Computed values

Task: estimate the GGA-PBEsol result for C diffusion along the Σ3 (112)[1-10] symmetric tilt grain boundary in fcc Rh (remark: the same calculation in r2SCAN missed its lab check).
Answer: segregation energy from its most stable site in bulk Rh (negative if bound) -0.55 eV